We ran LDA on Pb<sub>2</sub>SnTiO<sub>6</sub> (P4/mmm) and found that its V/N is 12.6 A^3/atom.